DFT results

(10-10)-oriented LiCl surface (P6₃mc, no. 186), 13.6 Å film
functional: PBE+D3(BJ)
surface energy: 0.38 J/m²

(100)-oriented alpha-cristobalite SiO₂ surface (P4₁2₁2, no. 92), 5.0 Å film
functional: r2SCAN+rVV10
surface energy: 0.92 J/m²
lab value: SiO2 (amorphous): mean surface energy = 0.259 J/m² (296 K, heat of solution)

Ni4InSb (P-6m2), (11-20) surface, 8.6 Å film
functional: DFT-PBE
surface energy: 1.02 J/m²

(010)-oriented ZrPtSi surface (Pnma, no. 62), 7.8 Å film
functional: DFT (LDA)
surface energy: 2.64 J/m²

(11-20)-oriented HfMoN₂ surface (P-6m2, no. 187), 5.9 Å film
functional: DFT-PBE
remark: doubtful: it includes the strain energy of another functional's geometry
surface energy: 2.26 J/m²

(100)-oriented CoPd₃Ni₂ surface (C2/m, no. 12), 6.4 Å film
functional: DFT (LDA)
surface energy: 1.90 J/m²

GaVC2 (R3m), (11-20) surface, 4.9 Å film
functional: PET-OMat-S (machine-learned potential)
surface energy: 1.72 J/m²

(100)-oriented ordered PdGe₀.₅Si₀.₅ surface (Pmn2₁, no. 31), 5.2 Å film
functional: WC
remark: doubtful: it includes the strain energy of another functional's geometry
surface energy: 1.46 J/m²

(100)-oriented ordered Hf₀.₅Zr₀.₅O₂ surface (I-4m2, no. 119), 8.0 Å film
functional: DFT-PBE
remark: doubtful: it includes the strain energy of another functional's geometry
surface energy: 0.91 J/m²

WMoSi4 (C2/m), (100) surface, 7.8 Å film
functional: DFT-PBE
remark: doubtful: it includes the strain energy of another functional's geometry
surface energy: 2.38 J/m²

(100)-oriented ordered Cs₀.₅Na₁.₅O surface (C2/m, no. 12), 6.7 Å film
functional: DFT-PBEsol
surface energy: 0.22 J/m²

(11-20)-oriented CuPt-ordered InP₀.₅As₀.₅ surface, 8.5 Å film
functional: DFT-PBEsol
surface energy: 0.59 J/m²

(11-20)-oriented GaAl₂PAs₂ surface (P3m1, no. 156), 5.9 Å film
functional: r2SCAN+D3(BJ)
remark: doubtful: it includes the strain energy of another functional's geometry
surface energy: 1.05 J/m²

(10-10)-oriented NaNbS₂ surface (P6₃/mmc, no. 194), 8.9 Å film
functional: DFT-PBE
surface energy: 1.17 J/m²

(110)-oriented ordered Zr₀.₅Ti₀.₅Si₂ surface (F222, no. 22), 4.3 Å film
functional: RPBE
remark: doubtful: it includes the strain energy of another functional's geometry
surface energy: 1.57 J/m²

(100)-oriented VMnSi₄ surface (C2/m, no. 12), 11.3 Å film
functional: MACE-MPA-0 (machine-learned potential)
surface energy: 1.53 J/m²